Computed values

near-interface V_O, SiO2 on the polar faces of Al0.25Ga0.75N, 5.9 Å into the amorphous SiO2 from interface 1, the metal face, (0001), of Al0.25Ga0.75N against SiO2, total charge 0, reaction: among the atoms of Si-Si + a free H atom, a step that forms Si-H by LC-ωPBE (remark: one path at one site in one model; a more direct path may be much lower; a doubtful saddle; no saddle lies above both ends; not checked against measurements) => ETS vs. neutral site + free H atom 0.12 eV
normal Si-O bond near the interface of a-SiO2 on beta-Ga2O3(-201), 1.7 Å into the amorphous SiO2 from interface 1, total charge 0, reaction: Si-O + a free H atom → Si• + H-O by RPBE (remark: one path at one site in one model; the bonds that change differ from those named; an end point may not be fully relaxed; a higher saddle may be missing; more than one step, with one saddle converged; not checked against measurements) => ETS vs. neutral site + free H atom 1.06 eV